Computed values

| Crystal | Case | Functional | Remark | E_def,surf [eV] | E(adsorbate in adsorbed geometry) − E(relaxed free adsorbate) [eV] | Interaction energy of the deformed adsorbate and surface [eV] | Nonlocal dispersion contribution to the adsorption energy [eV] |
|---|---|---|---|---|---|---|---|
| acetylacetone (enol) adsorbed on GaN(0001), with H on three in four of the top Ga atoms | adsorbed without dissociation, 0.95/nm² | r2SCAN+rVV10 | the slab has an unscreened polarization field; at best metastable, as a reacted form is lower in r2SCAN+rVV10; a bond of the surface opens | 0.61 | 0.94 | -3.35 | -0.49 |